Computed values

According to HSE, L12 Pt3Al (-3.6% biaxial strain parallel to (001)) has a lowest optical phonon at the zone centre (negative if imaginary) of 104.0 cm⁻¹.

At the GGA-PBEsol level, HfTe [I41md] shows a lowest optical phonon at the zone centre (negative if imaginary) of 95.41 cm⁻¹.

At the GGA-PBEsol level, RbAgAu2Se2 [C2/m] (lattice parameters set to CsAgAu2Se2 values) shows a lowest optical phonon at the zone centre (negative if imaginary) of 32.87 cm⁻¹, a mean electronic relative permittivity of 6.004 and a long-wavelength refractive index (mean over directions) of 2.450.

At the GGA-PBEsol level, In5GaP4Sb2 [C222] shows a lowest optical phonon at the zone centre (negative if imaginary) of 42.45 cm⁻¹.

At the GGA-PBEsol level, MgHg4SeTe4 [R3m] shows a lowest optical phonon at the zone centre (negative if imaginary) of 16.47 cm⁻¹.

At the GGA-PBEsol level, K2NiF4-type Cs2CdCl4 shows a lowest optical phonon at the zone centre (negative if imaginary) of 41.37 cm⁻¹.

At the r²SCAN level, ScRuCo2C [P4/mmm] shows a lowest optical phonon at the zone centre (negative if imaginary) of 158.4 cm⁻¹.

At the vdW-DF3-opt2 level, GeTe2 [Pbcn] (+4.5% shear deformation between [100] and [001]) shows a lowest optical phonon at the zone centre (negative if imaginary) of 15.02 cm⁻¹.

According to MACE-MPA-0+D3(BJ) (machine-learned potential), ScInWO6 [P-31c] has a lowest optical phonon at the zone centre (negative if imaginary) of 95.51 cm⁻¹.

According to PET-OMat-S (machine-learned potential), TaMoPd10 [C2/m] has a lowest optical phonon at the zone centre (negative if imaginary) of 69.49 cm⁻¹.

According to r²SCAN, SrSnP2O8 [P-3] has a lowest optical phonon at the zone centre (negative if imaginary) of 69.12 cm⁻¹.

According to MACE-MPA-0 (machine-learned potential), CuAlSnS4 [I-4] (lattice parameters set to CuAlSnSe4 values) has a lowest optical phonon at the zone centre (negative if imaginary) of 70.57 cm⁻¹.